{"compound": "SrAu2Al3", "space_group": "C2/m", "method": "r2SCAN", "Vzz at the Sr nucleus [×10²¹ V/m²]": 3.47, "EFG asymmetry (Sr)": 0.03, "magnitude of the Sr quadrupole coupling constant [MHz]": 25.6, "highest nuclear quadrupole resonance frequency of strontium [MHz]": 4.27}
{"compound": "Sr4Pt4Si", "space_group": "P4_2/n, tetragonal", "method": "r2SCAN", "Vzz at the Sr nucleus [×10²¹ V/m²]": -8.24, "EFG asymmetry (Sr)": 0.23, "magnitude of the Sr quadrupole coupling constant [MHz]": 60.7, "highest nuclear quadrupole resonance frequency of strontium [MHz]": 10.1, "Vzz at the Si nucleus [×10²¹ V/m²]": 3.03, "EFG asymmetry (Si)": 0.00}
{"compound": "Y4BiSb2As", "space_group": "P2/m, monoclinic", "method": "r2SCAN+rVV10", "Vzz at the Bi nucleus [×10²¹ V/m²]": -1.49, "EFG asymmetry (Bi)": 0.76, "magnitude of the Bi quadrupole coupling constant [MHz]": 15.3, "highest nuclear quadrupole resonance frequency of bismuth [MHz]": 2.42, "Vzz at the As nucleus [×10²¹ V/m²]": -0.66, "EFG asymmetry (As)": 0.59}
{"compound": "MoGa12Al6", "space_group": "R-3, rhombohedral", "method": "r2SCAN", "Vzz at the Mo nucleus [×10²¹ V/m²]": 6.03, "EFG asymmetry (Mo)": 0.00, "magnitude of the Mo quadrupole coupling constant [MHz]": 3.21, "highest nuclear quadrupole resonance frequency of molybdenum [MHz]": 0.962, "Vzz at the Al nucleus [×10²¹ V/m²]": -1.97, "EFG asymmetry (Al)": 0.09}
{"compound": "YScCu", "space_group": "Pnma, orthorhombic", "method": "r2SCAN", "Vzz at the Cu nucleus [×10²¹ V/m²]": 4.84, "EFG asymmetry (Cu)": 0.79, "magnitude of the Cu quadrupole coupling constant [MHz]": 25.8, "highest nuclear quadrupole resonance frequency of copper [MHz]": 14.2}
{"compound": "C10H9BrN4OS", "space_group": "P-1, triclinic", "method": "r2SCAN+rVV10", "Vzz at the O nucleus [×10²¹ V/m²]": 14.0, "EFG asymmetry (O)": 0.49, "magnitude of the O quadrupole coupling constant [MHz]": 8.65, "highest nuclear quadrupole resonance frequency of oxygen [MHz]": 2.49, "Vzz at the S nucleus [×10²¹ V/m²]": 22.3, "EFG asymmetry (S)": 0.34}
{"compound": "Ca2Co2Rh2IrB4", "space_group": "Fmmm, orthorhombic", "method": "r2SCAN", "Vzz at the Ca nucleus [×10²¹ V/m²]": 3.22, "EFG asymmetry (Ca)": 0.66, "magnitude of the Ca quadrupole coupling constant [MHz]": 3.18, "highest nuclear quadrupole resonance frequency of calcium [MHz]": 0.649, "Vzz at the Co nucleus [×10²¹ V/m²]": 2.37, "EFG asymmetry (Co)": 0.45}
{"compound": "BaHAsO4·H2O", "space_group": "Pbca", "method": "r2SCAN", "Vzz at the Ba nucleus [×10²¹ V/m²]": 8.45, "EFG asymmetry (Ba)": 0.56, "magnitude of the Ba quadrupole coupling constant [MHz]": 48.2, "highest nuclear quadrupole resonance frequency of barium [MHz]": 25.3, "Vzz at the As nucleus [×10²¹ V/m²]": 10.3, "EFG asymmetry (As)": 0.08}
{"compound": "Pd2B", "space_group": "Pnnm, orthorhombic", "method": "r2SCAN", "Vzz at the B nucleus [×10²¹ V/m²]": -0.35, "EFG asymmetry (B)": 0.68, "magnitude of the B quadrupole coupling constant [MHz]": 0.341, "highest nuclear quadrupole resonance frequency of boron [MHz]": 0.183}
{"compound": "ScZr2Ni9", "space_group": "R-3m, rhombohedral", "method": "r2SCAN", "Vzz at the Sc nucleus [×10²¹ V/m²]": 3.05, "EFG asymmetry (Sc)": 0.00, "magnitude of the Sc quadrupole coupling constant [MHz]": 16.2, "highest nuclear quadrupole resonance frequency of scandium [MHz]": 3.48, "Vzz at the Zr nucleus [×10²¹ V/m²]": 1.85, "EFG asymmetry (Zr)": 0.00}
{"compound": "Pd6Ag3Ge", "space_group": "P2_1/m, monoclinic", "method": "r2SCAN", "Vzz at the Ge nucleus [×10²¹ V/m²]": -3.84, "EFG asymmetry (Ge)": 0.97, "magnitude of the Ge quadrupole coupling constant [MHz]": 18.2, "highest nuclear quadrupole resonance frequency of germanium [MHz]": 2.79}
{"compound": "Pr4CuBr5", "space_group": "C2/m, monoclinic", "method": "r2SCAN+rVV10", "Vzz at the Cu nucleus [×10²¹ V/m²]": -3.15, "EFG asymmetry (Cu)": 0.71, "magnitude of the Cu quadrupole coupling constant [MHz]": 16.8, "highest nuclear quadrupole resonance frequency of copper [MHz]": 9.06}
{"compound": "La8Ir4In", "space_group": "C2/m, monoclinic", "method": "r2SCAN", "Vzz at the In nucleus [×10²¹ V/m²]": -4.90, "EFG asymmetry (In)": 0.87, "magnitude of the In quadrupole coupling constant [MHz]": 91.5, "highest nuclear quadrupole resonance frequency of indium [MHz]": 14.3}
{"compound": "Ba2AgBiO6", "space_group": "Fm-3m", "method": "r2SCAN", "Vzz at the Ag nucleus [×10²¹ V/m²]": 0.00, "Vzz at the Ba nucleus [×10²¹ V/m²]": 0.00, "Vzz at the Bi nucleus [×10²¹ V/m²]": 0.00, "Vzz at the O nucleus [×10²¹ V/m²]": 17.3, "EFG asymmetry (O)": 0.00, "magnitude of the O quadrupole coupling constant [MHz]": 10.7}
{"compound": "Sr2CuIn3", "space_group": "Cm", "method": "r2SCAN", "Vzz at the Cu nucleus [×10²¹ V/m²]": 1.83, "EFG asymmetry (Cu)": 0.11, "magnitude of the Cu quadrupole coupling constant [MHz]": 9.76, "highest nuclear quadrupole resonance frequency of copper [MHz]": 4.89}
{"compound": "Zr3Pd2In3", "space_group": "P-62m, hexagonal", "method": "r2SCAN", "Vzz at the Zr nucleus [×10²¹ V/m²]": 5.79, "EFG asymmetry (Zr)": 0.15, "magnitude of the Zr quadrupole coupling constant [MHz]": 24.6, "highest nuclear quadrupole resonance frequency of zirconium [MHz]": 7.35, "Vzz at the Pd nucleus [×10²¹ V/m²]": 5.33, "EFG asymmetry (Pd)": 0.00}